Simulation summary

Sr2Pd3Bi3 in Immm by r²SCAN+rVV10 -> interband contribution to ε2 at 3 eV 9.3, interband contribution to ε2 at 5 eV 6.4
Y3Mg3Pd2Ga in P-62m by r²SCAN -> interband contribution to ε2 at 0.5 eV 74, interband contribution to ε2 at 0.75 eV 44, interband contribution to ε2 at 1 eV 29, interband contribution to ε2 at 1.25 eV 28, interband contribution to ε2 at 1.5 eV 24, interband contribution to ε2 at 2 eV 20